Calculated properties

According to TASK on r2SCAN geometries, V-doped SiGe (F-43m, 6.25% of Ge sites substituted, 1.5×10²¹ cm⁻³) (ordered alloy, periodic array of neutral dopants, at the undoped r2SCAN lattice, no spin-orbit coupling) (remark: not checked against measurements) has a mean majority-channel V-d state energy in the valence band, E − E_VBM of -0.79 eV, a bottom of the majority-spin V d level in the valence band (above the valence band edge) of -2.03 eV, an upper bound of the majority-spin V d resonance in the valence band relative to the VBM of -0.20 eV, a majority-spin V d-level occupancy in the VB of 99 % and a share on V of the majority-spin V d level in the valence band of 53 %.